Simulation summary

| Crystal | Case | Functional | Remark | Net Si growth per cycle (400 °C) [atoms/nm²] | Net Ti growth per cycle (400 °C) [atoms/nm²] |
|---|---|---|---|---|---|
| Ti(C6H6)2/SiCl4/H2 thermal ALD of TiSi2 on Si-terminated C49-TiSi2(021) (a < c < b setting) | doses: 10 Pa for 2 s then 100 Pa for 10 s then 100 Pa for 10 s, with 5 s purges | a mean-field microkinetic model on optB88-vdW//rev-vdW-DF2 (worse than guessing on published processes) | this model missed its lab check; growth from the precursor alone may be false; the model has no sink for the precursor's carbon, so any that stays limits growth; no growth of TiSi2, with solid TiC favoured; that may be false, as this functional puts deposition too far uphill | 0.078 | 0.081 |